DFT results

PaTh3O8 (Cmmm) | r2SCAN | magnetization M 0.00 Bohr magnetons per atom
TaLi2CsS4 (I-42m) | r²SCAN+rVV10 | magnetization M 0.00 Bohr magnetons per atom
Cs2ReF6 (cesium hexafluororhenate(IV)) (P-3m1) | r²SCAN+rVV10 | magnetization M 0.00 Bohr magnetons per atom
Sb2O5 (Ima2) | r2SCAN | magnetization M 0.00 Bohr magnetons per atom